When Ti4Cr2Ga3C3 (No. 15) is calculated with r²SCAN, the principal EFG component Vzz at the Cr site is 0.67 ×10²¹ V/m², the EFG asymmetry parameter η at the Cr site is 0.26, the Cr quadrupolar coupling constant CQ (absolute value) is 2.42 MHz and the Cr NQR frequency ν_NQR (highest line) is 1.22 MHz.
We ran r²SCAN on orthorhombic ZnSb (Pbca) and found that its principal EFG component Vzz at the Zn site is 4.30 ×10²¹ V/m², its EFG asymmetry parameter η at the Zn site is 0.94, its Zn quadrupolar coupling constant CQ (absolute value) is 12.7 MHz, its Zn NQR frequency ν_NQR (highest line) is 3.39 MHz, its principal EFG component Vzz at the Sb site is 20.2 ×10²¹ V/m² and its EFG asymmetry parameter η at the Sb site is 0.56.
When YTaCo4B4 (No. 123) is calculated with r²SCAN, the principal EFG component Vzz at the Co site is 0.96 ×10²¹ V/m², the EFG asymmetry parameter η at the Co site is 0.90, the Co quadrupolar coupling constant CQ (absolute value) is 9.75 MHz and the Co NQR frequency ν_NQR (highest line) is 1.91 MHz.
When CaCu8Sn3 (P3m1) is calculated with r²SCAN, the principal EFG component Vzz at the Ca site is -0.39 ×10²¹ V/m², the EFG asymmetry parameter η at the Ca site is 0.00, the Ca quadrupolar coupling constant CQ (absolute value) is 0.386 MHz and the Ca NQR frequency ν_NQR (highest line) is 0.083 MHz.
When Ba3Zn2Ge2 (No. 12) is calculated with r²SCAN, the principal EFG component Vzz at the Zn site is 9.99 ×10²¹ V/m², the EFG asymmetry parameter η at the Zn site is 0.42, the Zn quadrupolar coupling constant CQ (absolute value) is 29.5 MHz, the Zn NQR frequency ν_NQR (highest line) is 8.57 MHz, the principal EFG component Vzz at the Ge site is 10.5 ×10²¹ V/m² and the EFG asymmetry parameter η at the Ge site is 0.56.
When ScAg2Si2 (No. 139) is calculated with r²SCAN, the principal EFG component Vzz at the Si site is -0.25 ×10²¹ V/m² and the EFG asymmetry parameter η at the Si site is 0.00.
We ran r²SCAN+U on Ca2LaMoO6 (No. 14) and found that its principal EFG component Vzz at the Ca site is -3.52 ×10²¹ V/m², its EFG asymmetry parameter η at the Ca site is 0.88, its Ca quadrupolar coupling constant CQ (absolute value) is 3.47 MHz, its Ca NQR frequency ν_NQR (highest line) is 0.681 MHz, its principal EFG component Vzz at the La site is -13.5 ×10²¹ V/m² and its EFG asymmetry parameter η at the La site is 0.60.
We ran r²SCAN on La2CoIr3Si4 (P-4m2) and found that its principal EFG component Vzz at the La site is 5.84 ×10²¹ V/m², its EFG asymmetry parameter η at the La site is 0.34, its La quadrupolar coupling constant CQ (absolute value) is 29.1 MHz, its La NQR frequency ν_NQR (highest line) is 6.16 MHz, its principal EFG component Vzz at the Co site is -1.81 ×10²¹ V/m² and its EFG asymmetry parameter η at the Co site is 0.00.
When Sc2Mn3Ni (No. 12) is calculated with r²SCAN, the principal EFG component Vzz at the Sc site is -1.32 ×10²¹ V/m², the EFG asymmetry parameter η at the Sc site is 0.28, the Sc quadrupolar coupling constant CQ (absolute value) is 7.05 MHz, the Sc NQR frequency ν_NQR (highest line) is 1.50 MHz, the principal EFG component Vzz at the Ni site is 1.88 ×10²¹ V/m² and the EFG asymmetry parameter η at the Ni site is 0.83.
We ran r²SCAN on SrCrN2 (No. 14) and found that its principal EFG component Vzz at the Sr site is -6.52 ×10²¹ V/m², its EFG asymmetry parameter η at the Sr site is 0.42, its Sr quadrupolar coupling constant CQ (absolute value) is 48.1 MHz, its Sr NQR frequency ν_NQR (highest line) is 7.90 MHz, its principal EFG component Vzz at the Cr site is -2.93 ×10²¹ V/m² and its EFG asymmetry parameter η at the Cr site is 0.85.
When CoNiAs (No. 62) is calculated with r²SCAN, the principal EFG component Vzz at the Co site is -0.86 ×10²¹ V/m², the EFG asymmetry parameter η at the Co site is 0.87, the Co quadrupolar coupling constant CQ (absolute value) is 8.78 MHz, the Co NQR frequency ν_NQR (highest line) is 1.73 MHz, the principal EFG component Vzz at the Ni site is -2.50 ×10²¹ V/m² and the EFG asymmetry parameter η at the Ni site is 0.67.
When Sc3AsOS (No. 11) is calculated with r²SCAN, the principal EFG component Vzz at the As site is 5.68 ×10²¹ V/m², the EFG asymmetry parameter η at the As site is 0.30, the As quadrupolar coupling constant CQ (absolute value) is 42.7 MHz, the As NQR frequency ν_NQR (highest line) is 21.7 MHz, the principal EFG component Vzz at the O site is 0.52 ×10²¹ V/m² and the EFG asymmetry parameter η at the O site is 0.28.